Calculated properties

HSE06 hybrid DFT gives trigonal RbGeVBr$_{6}$ (space group #149) a calculated E$_{g}$ of 1.65 eV.

HSE06 hybrid DFT predicts that rhombohedral TlSn$_{2}$P$_{3}$O$_{12}$ (space group #167) has a calculated E$_{g}$ of 5.03 eV.